DFT results

Calculations on an Ir-on-Se substitution (Ir_{Se}) (site 1 of 2) in 3R-gallium selenide (substitution level 1/14) with rVV10 yield a substitution energy E_sub of 2.90 eV.